- Ni<sub>6</sub>GeS<sub>2</sub> in I4mm: r2SCAN meta-GGA energy of formation -0.31 eV per atom
- Ca<sub>2</sub>HgF<sub>6</sub> in R-3m: r2SCAN+rVV10 energy of formation -3.33 eV per atom
- B20 RhSi: DFT (PBE) density 8.29 g/cm³, energy above competing phases 28 meV/atom, cohesive energy 5.93 eV/atom, states at Fermi level 0.13 per eV per atom [observed: density 8.513 g/cm³ (cubic)]
- FeO in I4<sub>1</sub>/a: r2SCAN+U density 5.80 g/cm³, energy above competing phases 15 meV/atom [observed: FeO (Fm-3m): density 5.8 g/cm³ (293 K)]